compound & symmetry & case & method & median mean free path of heat-carrying phonons [nm] & median group speed of heat-conducting phonon modes [km/s] & median relaxation time τ of the heat carriers [ps] \\
\hline
CoAuF$_6$ & P-1, no. 2 & T = 300 K & r2SCAN+U+rVV10 & 12 & 2.3 & 5.0 \\
Al$_3$AsSe$_3$ & Cm, no. 8 & T = 600 K & r2SCAN+rVV10 & 29 & 2.2 & 13 \\
cristobalite-type boron arsenate & I-4, no. 82 & T = 600 K & DFT-r2SCAN & 29 & 4.0 & 7.4 \\
RuAsTe & P2$_1$/c, no. 14 & T = 300 K & DFT-r2SCAN & 82 & 2.8 & 27 \\
La$_3$SbO$_3$ & C2/m, no. 12 & T = 300 K & DFT-r2SCAN & 26 & 2.2 & 11 \\
AuAlSe$_2$ & P4$_2$/m, no. 84 & T = 600 K & r2SCAN+rVV10 & 6.8 & 1.5 & 6.6 \\
AgPtTeO6 & C2/c & at 600 K & DFT-r2SCAN & 17 & 2.4 & 7.0 \\
nickel chromate (NiCrO$_4$) & Cmcm, no. 63 & T = 300 K & r2SCAN+U & 40 & 3.3 & 12 \\
Ba$_2$Ag(PO$_4$)$_2$ & C2/m, no. 12 & T = 600 K & DFT-r2SCAN & 12 & 2.3 & 4.8 \\
Sr2BiFeO6 & P21/c & at 300 K & r2SCAN+U & 27 & 2.9 & 8.9 \\
Ba$_2$AgTeO$_6$ & I4/m, no. 87 & T = 300 K & DFT-r2SCAN & 14 & 2.2 & 6.0 \\
BiNiO(AsO$_4$) & P-1, no. 2 & T = 300 K & r2SCAN+U & 53 & 2.3 & 21 \\